DFT results

SiO2 on polar GaN surfaces, N atom (bonded to 1 Si at 1.68 Å and 3 Ga at 2.05 to 2.07 Å; bonded to the added Si; 1.4 Å into the GaN from the interface at the Ga face (0001) of GaN) at a Ga dangling bond (backed by three N) with Si in place of the Ga (charge +2; 1.3 Å into the GaN from the interface at the Ga face (0001) of GaN) in a stack | r2SCAN ΔSCF on HSE06 geometries (remark: atoms' shifts narrowly missed their lab check; one small model of the interface) | core-level N 1s binding-energy shift (relative to the same atom without the defect): 1.85 eV
amorphous Ga-Zn oxide (Ga:Zn = 5:1), O atom (bonded to 3 Ga; 3.78 Å from the defect) at an O vacancy (charge +2; the missing O was bonded to 2 Ga and 1 Zn; nearest metals Ga at 2.1 Å, Ga at 2.5 Å, Zn at 2.6 Å, Ga at 2.9 Å and Ga at 3.3 Å) | DFT-r2SCAN (remark: such values missed their lab check; a learned potential made the glass; includes a lasting rearrangement of the glass; the sign means little, as η is near 1) | quadrupole coupling C_Q of ¹⁷O: 4.20 MHz | field-gradient asymmetry η: 0.97
clean NiSi(010) slab (Miller indices referred to the Pnma cell with b shortest), Cl atom (bonded to Ge, and to Ni of the surface; one of 2 alike) of intact adsorbed GeCl4, adsorbed at an areal density of 0.89/nm² | r2SCAN ΔSCF on r2SCAN+rVV10 geometries (remark: not checked against measurements; the thin slab distorts; the surface is metastable, as it has a lower form; partly dissociated, with a bond stretched by over 18%; at best metastable, as a reacted form is lower) | core-level Cl 2p3/2 binding-energy shift (relative to Cl bonded to Ge in gaseous GeCl4, after adding the adsorbate-free surface's work function): -3.90 eV | initial-state part of the Cl 2p3/2 shift (relative to Cl bonded to Ge in gaseous GeCl4, after adding the adsorbate-free surface's work function): -1.08 eV | final-state (screening) part of the Cl 2p3/2 shift (relative to Cl bonded to Ge in gaseous GeCl4, after adding the adsorbate-free surface's work function): -2.82 eV
amorphous In-Ga-Zn oxide (In:Ga:Zn = 1:3:6), O atom (bonded to 3 Zn; 3.64 Å from the defect) at an O vacancy holding one H (charge +1; as H on metal; the missing O was bonded to 1 Ga and 3 Zn; nearest metals Ga at 1.8 Å, Zn at 2.0 Å, Zn at 2.3 Å, Zn at 2.8 Å and Ga at 3.4 Å) | DFT-r2SCAN (remark: such values missed their lab check; a learned potential made the glass) | quadrupole coupling C_Q of ¹⁷O: 3.12 MHz | field-gradient asymmetry η: 0.34
HfSiO4 in I41/amd, Sb-for-Hf substitution (Sb_Hf), charge 0, spin 1/2, about D2d symmetry, nucleus: Si with 4 O at 1.62 to 1.63 Å, 3.63 Å from the atom with the most spin, mean of 4 alike | DFT-HSE06 (remark: this charge is never the stable one) | net spin on the atom (in its Voronoi cell): 0.005 electrons | net s spin on the atom (in its PAW sphere): 0.002 electrons | net p spin on the atom (in its PAW sphere): 0.003 electrons | net d spin on the atom (in its PAW sphere): 0.002 electrons
initially bare rutile TiO2(110), after replacing 0.9 O per nm² by S, simulation cell with a 1.15 nm² cross-section parallel to the surface | rev-vdW-DF2//r2SCAN+rVV10 (remark: sensitive to the slab's thickness) | shift of the vacuum level from the unmodified surface (against the potential deep in the slab): 0.10 eV
hydroxylated (0001) surface of wurtzite-type ZnO, bearing 5.6 bridging OH groups per square nanometre, reaction O-H* + Ta(NMe2)5 → O-Ta(NMe2)4* + HNMe2 (first ligand exchange), cell cross-section 1.08 nm² parallel to the surface | transition-state theory on rev-vdW-DF2//r2SCAN+rVV10 (remark: r2SCAN+rVV10 missed its lab check on barriers; the polar slab has an unscreened field; the products lie above the transition state) | log10 of the rate constant of crossing the barrier in s⁻¹ (from the adsorbed state, 100 °C): 11.4 | log10 of the rate constant of crossing the barrier in s⁻¹ (from the adsorbed state, 200 °C): 11.7 | log10 of the rate constant of crossing the barrier in s⁻¹ (from the adsorbed state, 300 °C): 11.8 | log10 of the rate constant of crossing the barrier in s⁻¹ (from the adsorbed state, 400 °C): 11.9
Mg_6 on clean monoclinic HfO2(-111), putative global minimum, unreacted with the surface | rev-vdW-DF2 (remark: the same calculation in r2SCAN+rVV10 missed its lab check; a larger cell may hold a lower, longer shape; a cluster changed between flat and heaped in this method) | energy per atom relative to the bulk metal: 0.44 eV | binding energy per atom against free atoms (positive if bound): 0.93 eV | energy to split into adsorbed clusters of 4 and 2 atoms: 0.41 eV | energy to split into adsorbed clusters of 3 and 3 atoms: 0.07 eV
N on C's site with added H near the interface of nitrided SiO2 on the polar faces of 4H-SiC, interface 1 of nitrided SiO2 on Si-face 4H-SiC (0001), 1.4 Å into the 4H-SiC | DFT-HSE06 (remark: one site in one model; its depth differs with its charge; not checked against measurements) | binding energy (positive if bound) relative to interstitial H 4.9 Å into the 4H-SiC (Fermi level at the VBM of 4H-SiC): 1.55 eV | binding energy (positive if bound) relative to interstitial H 4.9 Å into the 4H-SiC (Fermi level at mid-gap of 4H-SiC): 1.55 eV
amorphous phase of In-Ga-Zn-O with 2:1:2 cation stoichiometry, O atom (bonded to 2 In, 1 Ga and 1 Zn; 2.69 Å from the defect) at an O vacancy (charge +2; the missing O was bonded to 2 In, 1 Ga and 1 Zn; nearest metals Zn at 2.0 Å, Ga at 2.5 Å, In at 2.6 Å, In at 2.7 Å and Ga at 2.8 Å) | DFT-r2SCAN (remark: not checked against measurements; a learned potential made the glass; without the cell's charged background, about 0.2 eV higher per unit of positive charge; with the core hole its sign may differ) | initial-state O 1s binding-energy shift (relative to its element's mean in the defect-free film): 0.58 eV | initial-state O 1s binding-energy shift (relative to the same atom without the defect): 0.45 eV
otherwise bare GaSb(110), reaction H2(g) + CH3* → H* + CH4(g) (exchange with a surface group; the molecule's H atom bonds to the surface group's C atom, and the rest of the molecule stays on the surface) at a surface Ga atom, H* on an Sb next to the site, 1.58 nm² cell | HSE06-D3(BJ)//r2SCAN+rVV10 (remark: not checked against measurements) | activation barrier (from the adsorbed state): 1.53 eV | transition-state energy (relative to the separated reactants): 1.42 eV | reverse barrier (from the adsorbed products): 1.71 eV | overall barrier (largest rise from any state to a later one, desorption included): 1.53 eV
polar orthorhombic (Pca21) ZrO2 with Y on 6.25% of the cation sites and Mo on 3.12% of the cation sites, stress-free, one quasi-random Zr29Y2MoO64 cell | r2SCAN+rVV10 | mean Bader charge of Y: 2.25 e | mean Bader charge of Zr: 2.69 e | mean Bader charge of Mo: 2.85 e | mean Bader charge of O: -1.33 e
Si(110) with a monolayer of H (one on each outermost Si atom), etch step (*Si)(*SiH)SiBr2 + Br2(g) → (*SiH)SiBr3 + *SiBr (Br2 breaking the Si-Si back bond; once the site has reacted with 1 HBr), computational cell spanning 1.25 nm² in the surface plane | r2SCAN+rVV10 (remark: the group breaks off before the etchant binds; so low a frequency is only rough) | lower bound on the transition state's imaginary frequency: 75 cm-1
SiH2CH3 adsorbed on Si-terminated PtSi(011) (axes b < a < c) with 7.6 F per nm² adsorbed beforehand, 1.58 nm² of surface per periodic cell | r2SCAN+rVV10//rev-vdW-DF2 (remark: the same calculation in rev-vdW-DF2 missed its lab check on clean surfaces; the surface itself rearranges; the layer rearranges into a lower form than its reference; may include a further rebuilding of the surface) | formation energy (against CH4(g), SiH4(g) and H2(g)): -0.37 eV | change in adsorption energy from the clean surface (positive if weaker): 0.55 eV
amorphous In-Zn-O with In:Zn = 1:2, O atom (bonded to 2 In and 2 Zn; 3.94 Å from the defect) at interstitial H (charge -1; as a hydroxyl; nearest metals Zn at 2.5 Å, Zn at 2.6 Å, Zn at 2.6 Å, In at 2.7 Å and In at 2.7 Å) | LAK on r2SCAN geometries (remark: such values missed their lab check; a learned potential made the glass; it may ionize in a larger cell; metals trap two of the electrons, and in HSE06 such forms are almost never as stable as charge +1; includes a lasting rearrangement of the glass) | quadrupole coupling C_Q of ¹⁷O: -1.05 MHz
Mn at the coincidence interface of Mo(110) with two sheets of graphene, 1.12 nm² per solute atom, 16:22 coincidence of surface unit cells, 6.2° in-plane rotation, strain in graphene of -0.1% and -2.6% | RPBE+D4 (remark: the same calculation in r2SCAN missed its lab check; an idealized interface, with no sites tried inside the graphene; its dispersion energy is unsure; its electronic state is unsure) | Rice-Wang change in the work of separation per solute atom (negative if embrittling) (solute on the graphene fracture surface): 3.37 eV